La2SnSe (space group I41/amd)
functional: HSE
net magnetic moment μ: 0.0 μ_B/atom

FeCoSi (space group Pnma)
functional: r²SCAN
net magnetic moment μ: 1.1 μ_B/atom

Sc2HfN3 (space group Immm)
functional: r²SCAN
smallest principal plasma frequency ħω_p: 5.66 eV
Ep,mid/Ep,max of the three principal plasma energies: 0.98
flat-surface solar absorptance: 37 %
T_vis (daylight, 10 nm thick film): 95 %
plasmonic figure of merit −ε′/ε″ at 633 nm: 2.71
reflectivity at 633 nm: 71 %

Pr3GeN (space group Pm-3m)
functional: r²SCAN
hyperbolic window width ΔE: 0.00 eV
chroma C*: 5
lightness in CIE L*a*b* colour space: 74
red–green coordinate a*: 4
b* component in CIE L*a*b* color space: 3
smallest principal plasma frequency ħω_p: 4.46 eV

ordered MgSe0.5S0.5 (space group P-4m2), temperature: 300
functional: GGA-PBEsol
lattice thermal conductivity κl parallel to c at T = 300 K from Boltzmann transport calculations with the PBEsol functional: 12.68 W/m-K

YCu2Ge2 (space group I4/mmm)
functional: r²SCAN
300 K resistivity of 8-nm-wide square nanowires from r2SCAN, corrected for spin-orbit interaction where applicable: 36.7 μΩ·cm
τ_Drude (300 K, r2SCAN, SOC-corrected where applicable): 15.3 fs
r2SCAN Ziman electron-phonon resistivity at 77 K, SOC-corrected where applicable: 2.37 μΩ·cm
Drude plasma frequency from r2SCAN, SOC-corrected where applicable: 4.76 eV
phonon-limited TCR at 300 K (r2SCAN, including any SOC correction): 0.358 % per K
r2SCAN electrical resistivity anisotropy ratio (max/min, including any SOC correction): 1.15

delafossite YCuO2 (space group R-3m)
functional: r²SCAN
density: 5.00 g/cm^3
energy relative to competing phases: 21 meV atom⁻¹
cohesive energy (E_coh): 6.00 eV atom⁻¹

MgCdZn2Te4 (space group I-4), temperature: 300, bands: hse06, carriers: electrons, doping: 19
functional: strained cells' stresses (r2SCAN+rVV10)
longitudinal modulus M passed to AMSET: 70 GPa